1. (111)-oriented CoSi2 with a bare surface ending in the atomic planes Si, Co, Si, surface Co atom (bonded to 7 Si, and to Si of the adsorbate; 0.6 Å below the adsorbate-free surface's top heavy atom) beside reacted SiI4 (split into I2Si (on Co and Si) and 2 × I (on Co and Si)), 0.91 nm⁻² coverage: RPBE ΔSCF on r²SCAN+rVV10 geometries (remark: its lab check passed, but had no case like this; other products may be lower) binding energy offset of the cobalt 2p3/2 photoemission peak from the substrate's own peak 0.10 eV
2. clean Cu(100), Co atom (in C6H5CoO; bonded to 6 C, and to 4 Cu of the surface) of the adsorbed product of the step CoCp(CO)2 → Co(C5H5)(CO)* + CO*, 0.99 nm⁻² coverage: r²SCAN ΔSCF on r²SCAN+rVV10 geometries (remark: not checked against measurements; the product may have lower forms; less sure for a transition metal in a compound) core-level Co 2p3/2 binding-energy shift (relative to Co bonded to 7 C in gaseous CoCp(CO)2, after adding the adsorbate-free surface's work function) -3.20 eV, initial-state part of the Co 2p3/2 shift (relative to Co bonded to 7 C in gaseous CoCp(CO)2, after adding the adsorbate-free surface's work function) -0.01 eV, final-state (screening) part of the Co 2p3/2 shift (relative to Co bonded to 7 C in gaseous CoCp(CO)2, after adding the adsorbate-free surface's work function) -3.19 eV
3. clean Co(0001), surface Co atom (bonded to 9 Co, and to Cl and W of the adsorbate; 0.1 Å above the adsorbate-free surface's top heavy atom; one of 2 alike) beside reacted WOCl4 (split into Cl3OW (on Co) and Cl (on Co)), 1.19 nm⁻² coverage: r²SCAN ΔSCF on r²SCAN+rVV10 geometries (remark: its lab check passed, but had no case like this; other products may be lower; about the mean of a spin-split line) binding energy offset of the cobalt 2p3/2 photoemission peak from the substrate's own peak -0.20 eV, Co 2p3/2 BE shift from the substrate line (initial-state part only) -0.18 eV, relaxation contribution to the Co 2p3/2 chemical shift with respect to the substrate peak -0.02 eV